Computed values

1. Ni0.25Pd0.75Si in Pnma, random alloy: r²SCAN formation energy per atom -0.5 eV per atom
2. Bi2O2(TeO3) in Aem2: r2SCAN+rVV10 formation energy per atom -1.3 eV per atom
3. SmMo6S8 in R-3: r²SCAN formation energy per atom -1.1 eV per atom
4. BaVP in P4/nmm: r2SCAN+rVV10 formation energy per atom -0.9 eV per atom